First-principles data

Formula, Case, Theory, Remark, Result
amorphous Ga-Zn oxide (Ga:Zn = 2:1), "O atom (neighbours Ga at 1.89 Å (which has 4 O), Zn at 1.91 Å (3 O), Ga at 2.03 Å (3 O); 2.69 Å from the defect) at an O vacancy (charge 0; the missing O was bonded to 2 Ga and 1 Zn; nearest metals Ga at 1.5 Å, Ga at 1.7 Å, Zn at 2.6 Å, Zn at 3.2 Å and Ga at 3.6 Å), 1 eV broadening, energy scale calibrated to ZnO's measured peak", r²SCAN with half a core hole, such values missed their lab check; a learned potential made the glass, "onset energy of the oxygen K-edge NEXAFS spectrum at the 0.25 Mb level 532.06 eV; center of gravity of the O K-edge absorption from 528 to 548 eV 538.64 eV; O K-edge XANES peak energy (peak 1 of 3) 533.5 eV; E_peak (O K-edge XAS, 2nd of 3 peaks) 537.6 eV; O K-edge XANES peak position (peak 3 of 3) 541.9 eV"
amorphous In-Ga oxide (In:Ga = 1:5), "O atom (neighbours Ga at 1.85 Å (which has 4 O), Ga at 1.92 Å (5 O), Ga at 1.94 Å (4 O)), defect-free, quenched sample 2, 1 eV broadening, energy scale calibrated to ZnO's measured peak", LAK with a full core hole on r²SCAN geometries, such values missed their lab check; a learned potential made the glass, "onset energy of the oxygen K-edge NEXAFS spectrum at the 0.25 Mb level 532.85 eV; center of gravity of the O K-edge absorption from 528 to 548 eV 539.09 eV; O K-edge XANES peak energy (peak 1 of 3) 534.5 eV; E_peak (O K-edge XAS, 2nd of 3 peaks) 542.9 eV; O K-edge XANES peak position (peak 3 of 3) 545.5 eV"
amorphous In-Ga oxide (In:Ga = 1:2), "O atom (neighbours Ga at 1.82 Å (which has 3 O), Ga at 1.89 Å (5 O), In at 2.10 Å (6 O); 2.7 Å from the defect) at an O vacancy (charge 0; the missing O was bonded to 3 Ga; nearest metals Ga at 1.4 Å, Ga at 1.6 Å, Ga at 2.3 Å, In at 3.2 Å and In at 3.7 Å), 1 eV broadening, energy scale calibrated to ZnO's measured peak", LAK with a full core hole on r²SCAN geometries, such values missed their lab check; a learned potential made the glass; includes a lasting rearrangement of the glass, "onset energy of the oxygen K-edge NEXAFS spectrum at the 0.25 Mb level 532.21 eV; center of gravity of the O K-edge absorption from 528 to 548 eV 539.04 eV; O K-edge XANES peak energy (peak 1 of 4) 533.9 eV; E_peak (O K-edge XAS, 2nd of 4 peaks) 537.1 eV; O K-edge XANES peak position (peak 3 of 4) 539.0 eV; energy of the 4th of 4 peaks in the oxygen K-edge X-ray absorption spectrum 543.2 eV"
amorphous InZnO_x (In/Zn = 1/5), "O atom (neighbours Zn at 1.95 Å (which has 4 O), Zn at 1.96 Å (4 O), Zn at 1.98 Å (4 O), Zn at 2.04 Å (4 O)), defect-free, quenched sample 1, 1 eV broadening, energy scale calibrated to ZnO's measured peak", r²SCAN with half a core hole, such values missed their lab check; a learned potential made the glass, "onset energy of the oxygen K-edge NEXAFS spectrum at the 0.25 Mb level 532.04 eV; center of gravity of the O K-edge absorption from 528 to 548 eV 538.72 eV; O K-edge XANES peak energy (peak 1 of 2) 535.0 eV; E_peak (O K-edge XAS, 2nd of 2 peaks) 544.2 eV"